Computed values

With PBE0-D3(BJ), we obtain for gaseous ZrCl3I a molecular dipole moment of 0.31 D, a HOMO level of -8.41 eV, a theoretical HOMO–LUMO gap of 5.61 eV, a zero-point vibrational energy (ZPVE) of 11.5 kJ/mol, a S°_298 of 391 J/(mol K) and an ω of the strongest IR band (harmonic) of 426 cm-1.